HISS + transition-state theory with r²SCAN prefactors predicts that a single H atom trapped in an O vacancy in amorphous InGaZnO<sub>4</sub>, cooled at 270 K/ps (mean over sites) (remark: a learned potential made the glass; not checked against measurements; in r2SCAN it would probably ionise first at some sites) has a log10 of the lowest-barrier hop's rate per second (charge +1, H moves among the metals, at 100 °C) of -8.0, a log10 of the lowest-barrier hop's rate per second (charge +1, H moves among the metals, at 250 °C) of -1.8 and a log10 of the lowest-barrier hop's rate per second (charge +1, H moves among the metals, at 400 °C) of 1.6.
DD-PBE0 + transition-state theory with r²SCAN prefactors gives interstitial H in amorphous In-Ga-Zn oxide (In:Ga:Zn = 1:3:2) (mean over sites) (remark: a learned potential made the glass; not checked against measurements; in r2SCAN it would probably ionise first at some sites; a larger cell would probably lower r2SCAN's barrier at some sites) a log10 of the lowest-barrier hop's rate per second (charge -1, from H on metal to a hydroxyl, at 100 °C) of -1.5, a log10 of the lowest-barrier hop's rate per second (charge -1, from H on metal to a hydroxyl, at 250 °C) of 2.7 and a log10 of the lowest-barrier hop's rate per second (charge -1, from H on metal to a hydroxyl, at 400 °C) of 5.0.
HSE06 (relaxed in HSE06) + transition-state theory with r²SCAN prefactors gives an interstitially incorporated H<sub>2</sub> molecule in amorphous indium-gallium oxide (In:Ga molar ratio of 1:2) (mean over sites beside voids) (remark: a learned potential made the glass; not checked against measurements) a log10 of the lowest-barrier hop's rate per second (charge 0, H2 moves to another place, at 100 °C) of -1.7, a log10 of the lowest-barrier hop's rate per second (charge 0, H2 moves to another place, at 250 °C) of 2.3 and a log10 of the lowest-barrier hop's rate per second (charge 0, H2 moves to another place, at 400 °C) of 4.5.
HSE06 (relaxed in HSE06) + transition-state theory with r²SCAN prefactors gives an O vacancy holding one H in amorphous In-Zn oxide (In:Zn = 1:1) (mean over sites) (remark: a learned potential made the glass; not checked against measurements; in r2SCAN it would probably ionise first at some sites) a log10 of the lowest-barrier hop's rate per second (charge +1, from H on metal to a hydroxyl, at 100 °C) of -2.5, a log10 of the lowest-barrier hop's rate per second (charge +1, from H on metal to a hydroxyl, at 250 °C) of 2.0 and a log10 of the lowest-barrier hop's rate per second (charge +1, from H on metal to a hydroxyl, at 400 °C) of 4.5.
DD-PBE0 + transition-state theory with r²SCAN prefactors predicts that a-In-Ga-Zn-O (In:Ga:Zn = 1:1:4) containing an H_i defect (mean over sites) (remark: a learned potential made the glass; not checked against measurements) has a log10 of the lowest-barrier hop's rate per second (charge +1, the proton moves to another O, at 100 °C) of 5.6, a log10 of the lowest-barrier hop's rate per second (charge +1, the proton moves to another O, at 250 °C) of 7.8 and a log10 of the lowest-barrier hop's rate per second (charge +1, the proton moves to another O, at 400 °C) of 9.0.
HSE06 (relaxed in HSE06) + transition-state theory with r²SCAN prefactors predicts that interstitial molecular H<sub>2</sub> in amorphous In-Ga-Zn-O with In:Ga:Zn of 5:1:3 (mean over sites beside voids) (remark: a learned potential made the glass; not checked against measurements) has a log10 of the lowest-barrier hop's rate per second (charge 0, H2 moves to another place, at 100 °C) of -4.1, a log10 of the lowest-barrier hop's rate per second (charge 0, H2 moves to another place, at 250 °C) of 0.7 and a log10 of the lowest-barrier hop's rate per second (charge 0, H2 moves to another place, at 400 °C) of 3.3.
HSE06 (relaxed in HSE06) + transition-state theory with r²SCAN prefactors predicts that interstitial molecular H<sub>2</sub> in amorphous In-Ga-Zn-O with In:Ga:Zn of 1:4:1 (mean over sites beside voids) (remark: a learned potential made the glass; not checked against measurements) has a log10 of the lowest-barrier hop's rate per second (charge 0, from H2 to one H on metal and a hydroxyl, at 100 °C) of 2.0, a log10 of the lowest-barrier hop's rate per second (charge 0, from H2 to one H on metal and a hydroxyl, at 250 °C) of 4.9 and a log10 of the lowest-barrier hop's rate per second (charge 0, from H2 to one H on metal and a hydroxyl, at 400 °C) of 6.4.
HSE06 (relaxed in HSE06) + transition-state theory with r²SCAN prefactors predicts that H interstitial in an amorphous In-Ga mixed oxide (In:Ga = 3:1 by moles of metal) (mean over sites) (remark: a learned potential made the glass; not checked against measurements) has a log10 of the lowest-barrier hop's rate per second (charge +1, the proton moves to another O, at 100 °C) of 6.8, a log10 of the lowest-barrier hop's rate per second (charge +1, the proton moves to another O, at 250 °C) of 8.3 and a log10 of the lowest-barrier hop's rate per second (charge +1, the proton moves to another O, at 400 °C) of 9.3.
HSE06 (relaxed in HSE06) + transition-state theory with r²SCAN prefactors gives two H at a single O vacancy site in amorphous In Ga Zn oxide with In, Ga and Zn in the atomic ratio 4:2:3 (mean over sites) (remark: a learned potential made the glass; not checked against measurements; in r2SCAN it would probably ionise first at some sites) a log10 of the lowest-barrier hop's rate per second (charge 0, H moves among the metals, at 100 °C) of 4.4, a log10 of the lowest-barrier hop's rate per second (charge 0, H moves among the metals, at 250 °C) of 6.9 and a log10 of the lowest-barrier hop's rate per second (charge 0, H moves among the metals, at 400 °C) of 7.8.
HISS + transition-state theory with r²SCAN prefactors gives an interstitial H2 molecule in amorphous Ga-Zn oxide (Ga:Zn = 5:1) (mean over sites beside voids) (remark: a learned potential made the glass; not checked against measurements) a log10 of the lowest-barrier hop's rate per second (charge 0, H2 moves to another place, at 100 °C) of -0.2, a log10 of the lowest-barrier hop's rate per second (charge 0, H2 moves to another place, at 250 °C) of 3.4 and a log10 of the lowest-barrier hop's rate per second (charge 0, H2 moves to another place, at 400 °C) of 5.3.
HISS + transition-state theory with r²SCAN prefactors gives an interstitial H2 molecule in amorphous Ga-Zn oxide (Ga:Zn = 1:5) (mean over sites beside voids) (remark: a learned potential made the glass; not checked against measurements) a log10 of the lowest-barrier hop's rate per second (charge 0, H2 moves to another place, at 100 °C) of 0.8, a log10 of the lowest-barrier hop's rate per second (charge 0, H2 moves to another place, at 250 °C) of 4.1 and a log10 of the lowest-barrier hop's rate per second (charge 0, H2 moves to another place, at 400 °C) of 5.9.
HISS + transition-state theory with r²SCAN prefactors predicts that interstitial H in amorphous In-Ga-Zn oxide (In:Ga:Zn = 2:2:1) (mean over sites) (remark: a learned potential made the glass; not checked against measurements; in r2SCAN it would probably ionise first at some sites) has a log10 of the lowest-barrier hop's rate per second (charge -1, H moves among the metals, at 100 °C) of 3.4, a log10 of the lowest-barrier hop's rate per second (charge -1, H moves among the metals, at 250 °C) of 6.1 and a log10 of the lowest-barrier hop's rate per second (charge -1, H moves among the metals, at 400 °C) of 7.7.
r²SCAN + transition-state theory gives oxygen vacancy in amorphous In–Ga–O (In:Ga = 2:1) (mean over sites) (remark: a learned potential made the glass; not checked against measurements) a log10 of the lowest-barrier hop's rate per second (charge +2, the vacancy moves, at 100 °C) of 6.1, a log10 of the lowest-barrier hop's rate per second (charge +2, the vacancy moves, at 250 °C) of 8.1 and a log10 of the lowest-barrier hop's rate per second (charge +2, the vacancy moves, at 400 °C) of 9.1.
HISS + transition-state theory with r²SCAN prefactors gives oxygen vacancy in amorphous In–Zn–O (In:Zn = 1:5) (mean over sites) (remark: a learned potential made the glass; not checked against measurements) a log10 of the lowest-barrier hop's rate per second (charge +2, the vacancy moves, at 100 °C) of 3.9, a log10 of the lowest-barrier hop's rate per second (charge +2, the vacancy moves, at 250 °C) of 6.5 and a log10 of the lowest-barrier hop's rate per second (charge +2, the vacancy moves, at 400 °C) of 7.9.
HSE06 (relaxed in HSE06) + transition-state theory with r²SCAN prefactors gives an O vacancy with two H inside, in amorphous InZnO (cation ratio In:Zn = 2:1) (mean over sites) (remark: a learned potential made the glass; not checked against measurements; in r2SCAN it would probably ionise first at some sites) a log10 of the lowest-barrier hop's rate per second (charge 0, H moves among the metals, at 100 °C) of 1.0, a log10 of the lowest-barrier hop's rate per second (charge 0, H moves among the metals, at 250 °C) of 4.4 and a log10 of the lowest-barrier hop's rate per second (charge 0, H moves among the metals, at 400 °C) of 6.4.
HSE06 + transition-state theory with r²SCAN prefactors gives an interstitial H2 molecule in amorphous In-Ga-Zn oxide (In:Ga:Zn = 10:1:1) (mean over sites beside voids) (remark: a learned potential made the glass; not checked against measurements) a log10 of the lowest-barrier hop's rate per second (charge 0, H2 moves to another place, at 100 °C) of -2.0, a log10 of the lowest-barrier hop's rate per second (charge 0, H2 moves to another place, at 250 °C) of 2.1 and a log10 of the lowest-barrier hop's rate per second (charge 0, H2 moves to another place, at 400 °C) of 4.4.
HISS + transition-state theory with r²SCAN prefactors gives H interstitial in an amorphous In-Zn mixed oxide (In:Zn = 1:3 by moles of metal) (mean over sites) (remark: a learned potential made the glass; not checked against measurements) a log10 of the lowest-barrier hop's rate per second (charge +1, the proton moves to another O, at 100 °C) of 5.2, a log10 of the lowest-barrier hop's rate per second (charge +1, the proton moves to another O, at 250 °C) of 7.4 and a log10 of the lowest-barrier hop's rate per second (charge +1, the proton moves to another O, at 400 °C) of 8.7.
HSE06 (relaxed in HSE06) + transition-state theory with r²SCAN prefactors predicts that amorphous Ga<sub>2</sub>O<sub>3</sub> containing one interstitial H<sub>2</sub> molecule (mean over sites beside voids) (remark: a learned potential made the glass; not checked against measurements) has a log10 of the lowest-barrier hop's rate per second (charge 0, H2 moves to another place, at 100 °C) of -7.6, a log10 of the lowest-barrier hop's rate per second (charge 0, H2 moves to another place, at 250 °C) of -2.0 and a log10 of the lowest-barrier hop's rate per second (charge 0, H2 moves to another place, at 400 °C) of 1.0.
HSE06 + transition-state theory with r²SCAN prefactors predicts that O-site vacancy in amorphous quaternary In–Ga–Zn–O, In:Ga:Zn = 1:2:1 (mean over sites) (remark: a learned potential made the glass; not checked against measurements) has a log10 of the lowest-barrier hop's rate per second (charge +2, the vacancy moves, at 100 °C) of 5.2, a log10 of the lowest-barrier hop's rate per second (charge +2, the vacancy moves, at 250 °C) of 7.3 and a log10 of the lowest-barrier hop's rate per second (charge +2, the vacancy moves, at 400 °C) of 8.6.
r²SCAN + transition-state theory predicts that two H at a single O vacancy site in amorphous In Ga Zn oxide with In, Ga and Zn in the atomic ratio 2:1:2 (mean over sites) (remark: a learned potential made the glass; not checked against measurements) has a log10 of the lowest-barrier hop's rate per second (charge 0, H moves among the metals, at 100 °C) of 5.5, a log10 of the lowest-barrier hop's rate per second (charge 0, H moves among the metals, at 250 °C) of 7.7 and a log10 of the lowest-barrier hop's rate per second (charge 0, H moves among the metals, at 400 °C) of 8.9.
DD-PBE0 + transition-state theory with r²SCAN prefactors predicts that an O vacancy holding two H in amorphous In-Ga-Zn oxide (In:Ga:Zn = 2:1:1) (mean over sites) (remark: a learned potential made the glass; not checked against measurements) has a log10 of the lowest-barrier hop's rate per second (charge 0, H moves among the metals, at 100 °C) of 5.9, a log10 of the lowest-barrier hop's rate per second (charge 0, H moves among the metals, at 250 °C) of 8.0 and a log10 of the lowest-barrier hop's rate per second (charge 0, H moves among the metals, at 400 °C) of 9.1.
DD-PBE0 + transition-state theory with r²SCAN prefactors predicts that O-site vacancy in amorphous quaternary In–Ga–Zn–O, In:Ga:Zn = 1:3:6 (mean over sites) (remark: a learned potential made the glass; not checked against measurements; in r2SCAN it would probably ionise first at most sites; a larger cell would probably lower r2SCAN's barrier at most sites) has a log10 of the lowest-barrier hop's rate per second (charge 0, the vacancy moves, at 100 °C) of -9.4, a log10 of the lowest-barrier hop's rate per second (charge 0, the vacancy moves, at 250 °C) of -2.7 and a log10 of the lowest-barrier hop's rate per second (charge 0, the vacancy moves, at 400 °C) of 1.1.
HSE06 + transition-state theory with r²SCAN prefactors predicts that O-site vacancy in amorphous quaternary In–Ga–Zn–O, In:Ga:Zn = 4:1:1 (mean over sites) (remark: a learned potential made the glass; not checked against measurements) has a log10 of the lowest-barrier hop's rate per second (charge +2, the vacancy moves, at 100 °C) of 5.2, a log10 of the lowest-barrier hop's rate per second (charge +2, the vacancy moves, at 250 °C) of 7.5 and a log10 of the lowest-barrier hop's rate per second (charge +2, the vacancy moves, at 400 °C) of 8.7.
DD-PBE0 + transition-state theory with r²SCAN prefactors predicts that an interstitially incorporated H<sub>2</sub> molecule in amorphous gallium-zinc oxide (Ga:Zn molar ratio of 1:1) (mean over sites beside voids) (remark: a learned potential made the glass; not checked against measurements) has a log10 of the lowest-barrier hop's rate per second (charge 0, from H2 to one H on metal and a hydroxyl, at 100 °C) of 3.2, a log10 of the lowest-barrier hop's rate per second (charge 0, from H2 to one H on metal and a hydroxyl, at 250 °C) of 5.7 and a log10 of the lowest-barrier hop's rate per second (charge 0, from H2 to one H on metal and a hydroxyl, at 400 °C) of 7.0.